Q: What does r2SCAN give for RhBiTe (Pmn2₁)?
A: The colour CIELAB (L*) is 78, the colour CIELAB (a*) is 2, the colour CIELAB (b*) is 0.00 and the colour CIELAB (C*) is 2.